First-principles data

At the GGA-PBEsol level, Ga3Te4 (C2/m, no. 12) shows a ΔH_f of -0.2 eV per atom.